{"formula": "CF3COOH on NH2/NH-covered amorphous Si3N4 (4.3 and 4.3 per nm², respectively)", "case": "coverage 0.86 per nm², intact", "xc": "r²SCAN+rVV10", "remark": "not checked against measurements; one small patch, and a learned potential made the glass; the surface is metastable, as it has a lower form; at best metastable, as a reacted form is lower in r2SCAN+rVV10", "adsorption energy (negative if bound) [eV]": -1.04}